Computed values

* RbAlTe2 (I4/mcm): r2SCAN+rVV10 magnitude of e²qQ/h at the Al site 2.00 MHz, highest Al NQR frequency 0.600 MHz, EFG tensor eigenvalue V_zz for Te -26.9 ×10²¹ V/m², asymmetry parameter of the electric field gradient at Te 0.69
* ordered PbZr0.5Ti0.5O3 (Cm): r2SCAN magnitude of e²qQ/h at the Ti site 30.5 MHz, highest Ti NQR frequency 5.97 MHz
* Cs2RbCa2F7 (I4/mmm): r2SCAN magnitude of e²qQ/h at the Rb site 1.16 MHz, highest Rb NQR frequency 0.582 MHz, EFG tensor eigenvalue V_zz for Ca -0.34 ×10²¹ V/m², asymmetry parameter of the electric field gradient at Ca 0.00, magnitude of e²qQ/h at the Ca site 0.338 MHz, highest Ca NQR frequency 0.072 MHz
* Rb3HBrCl (P21/m): r2SCAN+rVV10 magnitude of e²qQ/h at the Br site 2.76 MHz, highest Br NQR frequency 1.42 MHz, EFG tensor eigenvalue V_zz for Cl 0.35 ×10²¹ V/m², asymmetry parameter of the electric field gradient at Cl 0.09, magnitude of e²qQ/h at the Cl site 0.692 MHz, highest Cl NQR frequency 0.347 MHz
* RuIr2Zn (P4/mmm): r2SCAN magnitude of e²qQ/h at the Zn site 7.61 MHz, highest Zn NQR frequency 2.28 MHz
* K2HfCl2F4 (C2/m): r2SCAN magnitude of e²qQ/h at the Hf site 3324 MHz, highest Hf NQR frequency 703 MHz, EFG tensor eigenvalue V_zz for Cl 6.88 ×10²¹ V/m², asymmetry parameter of the electric field gradient at Cl 0.06, magnitude of e²qQ/h at the Cl site 13.6 MHz, highest Cl NQR frequency 6.80 MHz
* SrMgIrZn (R3m): r2SCAN magnitude of e²qQ/h at the Mg site 11.6 MHz, highest Mg NQR frequency 3.49 MHz, EFG tensor eigenvalue V_zz for Zn 8.49 ×10²¹ V/m², asymmetry parameter of the electric field gradient at Zn 0.00, magnitude of e²qQ/h at the Zn site 25.0 MHz, highest Zn NQR frequency 7.51 MHz
* CaMgIn2 (Pnma): r2SCAN magnitude of e²qQ/h at the Mg site 2.56 MHz, highest Mg NQR frequency 0.765 MHz
* Pd5Zn2As (Pbam): r2SCAN magnitude of e²qQ/h at the As site 59.2 MHz, highest As NQR frequency 30.2 MHz
* Re2SCl8 (C2/m): r2SCAN+rVV10 magnitude of e²qQ/h at the S site 11.7 MHz, highest S NQR frequency 6.14 MHz
* Rb2Cu3CrF12 (C2/m): r2SCAN+U magnitude of e²qQ/h at the Cr site 38.9 MHz, highest Cr NQR frequency 19.4 MHz
* RbNa2BiCl6 (R3): r2SCAN+rVV10 magnitude of e²qQ/h at the Bi site 41.9 MHz, highest Bi NQR frequency 6.98 MHz
* BaCu2SnSe4 (Ama2): r2SCAN+rVV10 magnitude of e²qQ/h at the Cu site 9.51 MHz, highest Cu NQR frequency 4.93 MHz, EFG tensor eigenvalue V_zz for Sn -3.77 ×10²¹ V/m², asymmetry parameter of the electric field gradient at Sn 0.43
* Ba2CoWO6 (Fm-3m): r2SCAN+U magnitude of e²qQ/h at the Co site 97.8 MHz, highest Co NQR frequency 20.9 MHz, EFG tensor eigenvalue V_zz for W -0.39 ×10²¹ V/m², asymmetry parameter of the electric field gradient at W 0.23, EFG tensor eigenvalue V_zz for O 3.15 ×10²¹ V/m², asymmetry parameter of the electric field gradient at O 0.10
* ordered Cs0.5K0.5GaBr4 (R-3): r2SCAN+rVV10 magnitude of e²qQ/h at the K site 0.152 MHz, highest K NQR frequency 0.076 MHz, EFG tensor eigenvalue V_zz for Ga -0.72 ×10²¹ V/m², asymmetry parameter of the electric field gradient at Ga 0.00, magnitude of e²qQ/h at the Ga site 2.97 MHz, highest Ga NQR frequency 1.49 MHz
* GeMoO4 (I41md): r2SCAN+U magnitude of e²qQ/h at the Mo site 9.50 MHz, highest Mo NQR frequency 2.63 MHz
* C6H2Cl2INO2 (Pnma): r2SCAN+rVV10 magnitude of e²qQ/h at the N site 1.12 MHz, highest N NQR frequency 0.901 MHz, EFG tensor eigenvalue V_zz for I 125 ×10²¹ V/m², asymmetry parameter of the electric field gradient at I 0.11, magnitude of e²qQ/h at the I site 2082 MHz, highest I NQR frequency 623 MHz
* La2InSb4 (P-4m2): r2SCAN+rVV10 magnitude of e²qQ/h at the In site 54.5 MHz, highest In NQR frequency 9.09 MHz
* LaY2ZrO (P4/mmm): r2SCAN magnitude of e²qQ/h at the O site 0.485 MHz, highest O NQR frequency 0.145 MHz
* VPt8Zn2 (C2/m): r2SCAN magnitude of e²qQ/h at the Zn site 6.57 MHz, highest Zn NQR frequency 1.90 MHz
* BaTa2Nb2O6 (P4/mmm): r2SCAN magnitude of e²qQ/h at the Ta site 1732 MHz, highest Ta NQR frequency 371 MHz, EFG tensor eigenvalue V_zz for Nb -17.7 ×10²¹ V/m², asymmetry parameter of the electric field gradient at Nb 0.08, magnitude of e²qQ/h at the Nb site 137 MHz, highest Nb NQR frequency 22.8 MHz
* BaLaIn (P4/nmm): r2SCAN magnitude of e²qQ/h at the La site 48.3 MHz, highest La NQR frequency 10.4 MHz, EFG tensor eigenvalue V_zz for In -6.93 ×10²¹ V/m², asymmetry parameter of the electric field gradient at In 0.03, magnitude of e²qQ/h at the In site 129 MHz, highest In NQR frequency 21.6 MHz
* CaSbO2I (P21/m): r2SCAN magnitude of e²qQ/h at the Sb site 427 MHz, highest Sb NQR frequency 121 MHz, EFG tensor eigenvalue V_zz for I 12.6 ×10²¹ V/m², asymmetry parameter of the electric field gradient at I 0.08, magnitude of e²qQ/h at the I site 210 MHz, highest I NQR frequency 62.9 MHz
* MgZrAs (P4/nmm): r2SCAN magnitude of e²qQ/h at the Zr site 20.2 MHz, highest Zr NQR frequency 6.06 MHz, EFG tensor eigenvalue V_zz for As 4.17 ×10²¹ V/m², asymmetry parameter of the electric field gradient at As 0.00, magnitude of e²qQ/h at the As site 31.4 MHz, highest As NQR frequency 15.7 MHz